Calculated properties

At the HSE level, the C(Sn) defect (next to 1 Ge and 3 Si) in Si8Ge3Sn5 in No. 1 (1 in 10) shows an energy of substitution of 2.4 eV.
At the SevenNet-l3i5 (machine-learned potential) level, the V(Pt)^{0} defect (site 3 of 4) in La2MnPt9 in No. 123 (24-atom cell, from the pure elements) shows a ΔEf of 0.9 eV.